Q: What does DFT (LDA) give for AuGaTe₂ in I4̄2d (+3.6% [110] uniaxial strain, lateral dimensions fixed)?
A: The strain energy Es is 10.65 meV per atom and the stress along the uniaxial loading direction (positive for tension) is 3.285 GPa.

Task: estimate the PET-MAD-S 1.6 (machine-learned potential) result for LaCuO₂ in P6₃/mmc (+1% isotropic strain within the (0001) plane).
Answer: strain energy Es 1.754 meV per atom and average in-plane stress (σxx + σyy)/2 (tensile > 0) 1.562 GPa

Task: estimate the DFT-r2SCAN result for LaYV₂O₈ in I4̄ (-3% biaxial strain parallel to (100), zero out-of-plane strain).
Answer: strain energy Es 24.15 meV per atom and average in-plane stress (σxx + σyy)/2 (tensile > 0) -10.95 GPa

Task: estimate the DFT-r2SCAN result for BaSiF₆ in Fm3̄m (+4.5% isotropic strain within the (001) plane) (remark: doubtful: two programs disagree under PBEsol).
Answer: strain energy Es 25.51 meV per atom

Q: What does GFN1-xTB (tight binding) give for Ti₆O in P3̄1m (-1% uniaxial strain parallel to [112̄0])?
A: The strain energy Es is 0.608 meV per atom and the stress along the uniaxial loading direction (positive for tension) is -1.638 GPa.

Q: What does PET-OMAD-S (machine-learned potential) give for CdZn₂SeTe₂ in P2 (+2.4% uniaxial strain parallel to [010])?
A: The strain energy Es is 2.840 meV per atom and the stress along the uniaxial loading direction (positive for tension) is 1.493 GPa.

Q: What does MACE-MPA-0+D3(BJ) (machine-learned potential) give for Hf₂SnS₄Se₂ in P3̄m1 (strained +5.4% in shear between [0001] and [11̄00])?
A: The strain energy Es is 1.337 meV per atom and the τ_shear is 0.311 GPa.

Q: What does DFT-r2SCAN give for NaAgF2 in P21/m (+2% uniaxial strain along [100], other dimensions held)?
A: The strain energy Es is 1.610 meV per atom and the stress along the uniaxial loading direction (positive for tension) is 1.849 GPa.

Q: What does DFT-PBEsol give for LiCuSc₂Se₄ in I4̄2m (strained +3.6% in shear between [100] and [001])?
A: The strain energy Es is 1.084 meV per atom and the τ_shear is 0.397 GPa.

Q: What does DFT-PBEsol give for InGeGaTe3 in I4mm (+1% biaxial strain in the (100) plane)?
A: The strain energy Es is 0.769 meV per atom and the average in-plane stress (σxx + σyy)/2 (tensile > 0) is 0.549 GPa.

Q: What does mBEEF give for zinc blende BeS in F4̄3m (+2% biaxial strain parallel to (110), zero out-of-plane strain)?
A: The strain energy Es is 8.240 meV per atom and the average in-plane stress (σxx + σyy)/2 (tensile > 0) is 4.608 GPa.

Q: What does PET-MAD-S 1.6 (machine-learned potential) give for Cd₄ZnSeTe₄ in I4̄m2 (-0.75% isotropic strain within the (001) plane)?
A: The strain energy Es is 0.512 meV per atom and the average in-plane stress (σxx + σyy)/2 (tensile > 0) is -0.340 GPa.

Q: What does rev-vdW-DF2 give for KRhSe2 in R3m (+1.5% biaxial strain in the (0001) plane)?
A: The strain energy Es is 3.968 meV per atom and the average in-plane stress (σxx + σyy)/2 (tensile > 0) is 1.770 GPa.

Task: estimate the rSCAN result for B₂PAs in Pmc2₁ (+2.4% biaxial strain parallel to (001), zero out-of-plane strain).
Answer: strain energy Es 18.72 meV per atom and average in-plane stress (σxx + σyy)/2 (tensile > 0) 9.506 GPa

Q: What does r²SCAN+D3(BJ)-ATM give for Sb₄S₃SeTe₂ in R3m (strained +3.6% in shear between [112̄0] and [11̄00])?
A: The strain energy Es is 2.642 meV per atom and the τ_shear is 0.849 GPa.

Q: What does PET-MAD-S 1.6 (machine-learned potential) give for Mg₄CuGa in I422 (-1.5% isotropic strain within the (100) plane)?
A: The strain energy Es is 2.212 meV per atom and the average in-plane stress (σxx + σyy)/2 (tensile > 0) is -1.302 GPa.

Task: estimate the Tersoff (force field) result for zinc-blende SiGe in F-43m (+0.5% biaxial strain in the (111) plane).
Answer: strain energy Es 0.662 meV per atom and average in-plane stress (σxx + σyy)/2 (tensile > 0) 0.990 GPa

Task: estimate the DFT-PBEsol result for LaHfNbO₆ in P3̄1c (+1% biaxial strain parallel to (0001), zero out-of-plane strain).
Answer: strain energy Es 3.548 meV per atom and average in-plane stress (σxx + σyy)/2 (tensile > 0) 3.951 GPa

Task: estimate the PBEsol+D3 result for CsK₄CuO₂Se in P4/mmm (-0.75% uniaxial strain parallel to [001]).
Answer: strain energy Es 0.310 meV per atom and stress along the uniaxial loading direction (positive for tension) -0.452 GPa

Q: What does rSCAN give for Mg₂SSe in P4̄m2 (+1.5% isotropic strain within the (100) plane)?
A: The strain energy Es is 3.114 meV per atom and the average in-plane stress (σxx + σyy)/2 (tensile > 0) is 1.398 GPa.

Task: estimate the BLYP result for K2HfH6 in P-62m (+1.5% biaxial strain in the (0001) plane).
Answer: strain energy Es 1.322 meV per atom and average in-plane stress (σxx + σyy)/2 (tensile > 0) 1.171 GPa

Q: What does r²SCAN+rVV10 give for Hg₆ZnS₂Se₅ in R3m (strained +2.25% in shear between [0001] and [11̄00])?
A: The strain energy Es is 0.506 meV per atom and the τ_shear is 0.268 GPa.

Task: estimate the DFT-PBEsol result for chalcopyrite AgAlS₂ (+2% [001] uniaxial strain, lateral dimensions fixed).
Answer: strain energy Es 2.257 meV per atom and stress along the uniaxial loading direction (positive for tension) 1.736 GPa

Q: What does DFT-PBEsol give for RaSrBr4 in R-3m (+1% biaxial strain in the (0001) plane)?
A: The strain energy Es is 0.727 meV per atom and the average in-plane stress (σxx + σyy)/2 (tensile > 0) is 0.325 GPa.

Task: estimate the rVV10 result for 3R-MoSe2 in R3m (+1.5% uniaxial strain along [1-100], other dimensions held).
Answer: strain energy Es 2.339 meV per atom and stress along the uniaxial loading direction (positive for tension) 2.308 GPa

Q: What does DFT (LDA) give for stannite Cu₂ZnSnSe₄ (+2% isotropic strain within the (110) plane)?
A: The strain energy Es is 6.336 meV per atom and the average in-plane stress (σxx + σyy)/2 (tensile > 0) is 2.371 GPa.

Task: estimate the DFT-PBEsol result for Ag₂CdSiSe₃Te in Cm (-1.5% isotropic strain within the (100) plane).
Answer: strain energy Es 2.440 meV per atom and average in-plane stress (σxx + σyy)/2 (tensile > 0) -0.978 GPa

Task: estimate the PET-MAD-S 1.6+D3(BJ) (machine-learned potential) result for Mo₂W₂Se₇S in Cm (-1.5% [001] uniaxial strain, lateral dimensions fixed).
Answer: strain energy Es 2.588 meV per atom and stress along the uniaxial loading direction (positive for tension) -2.767 GPa

Q: What does rigid-ion Morse (force field) give for ZnO (-2.4% isotropic strain within the (101̄0) plane)?
A: The strain energy Es is 6.308 meV per atom and the average in-plane stress (σxx + σyy)/2 (tensile > 0) is -3.532 GPa.

Q: What does r²SCAN+rVV10 give for 2H-WSe2 in P63/mmc (+3% biaxial strain in the (0001) plane)?
A: The strain energy Es is 26.37 meV per atom and the average in-plane stress (σxx + σyy)/2 (tensile > 0) is 6.518 GPa.

Q: What does GAM give for ScAl₂N₃ in I4̄m2 (-0.75% uniaxial strain parallel to [100])?
A: The strain energy Es is 0.324 meV per atom and the stress along the uniaxial loading direction (positive for tension) is -1.878 GPa.

Task: estimate the DFT (LDA) result for cubic Na3Sb in Fm-3m (+1% uniaxial strain along [001], other dimensions held).
Answer: strain energy Es 0.219 meV per atom and stress along the uniaxial loading direction (positive for tension) 0.299 GPa